With PBEsol, we obtain for Lu at the Ag position in chalcopyrite AIS (with 12.5% lutetium) a lattice constant a of 5.835 Å, a lattice constant c of 11.53 Å, a mean distance from the doped site to its 4 nearest neighbours of 2.546 Å and a change in volume per atom of 2.906 %. With PBEsol, we obtain for rhombohedral GdKS2 (#166) a largest spin moment on one atom of 6.927 μB. Calculations on orthorhombic Mo3V (#71) with PBEsol yield a bulk modulus of 262 GPa. With MS0, we obtain for Ag substituting for Zn in LaZnIn (P63mc) (1 in 8) (remark: doubtful: it includes the strain energy of another functional's geometry) a substitution energy of 0.21 eV. Calculations on a sheet of LuSbI6 (C2) (3 layers) with SCAN+rVV10 yield an electron affinity of 3.63 eV. Calculations on rhombohedral BiScSr2O6 (#148) with PBEsol yield a lowest optical phonon at the zone centre (negative if imaginary) of -41.36 cm⁻¹. With r2SCAN, we obtain for neutral antisite Ni on the Co sublattice (next to 2 Co, 4 Fe, 4 Ni and 2 Pt) in orthorhombic Ni3PtCo2Fe2 (#25) (cell size N_atoms = 32) a density of states within about 0.4 eV of the Fermi level of 0.608 states/eV per atom, a spin polarisation near the Fermi level of -56.91 %, a net spin moment of the cell of 48.45 μB and a largest spin moment on one atom of 3.268 μB. Calculations on the neutral Li interstitial in rhombohedral Al2Ga5P7 (#160) (cell size N_atoms = 42) with LDA (remark: doubtful) yield a net spin moment of the cell of 0.000 μB and a largest spin moment on one atom of 0.000 μB.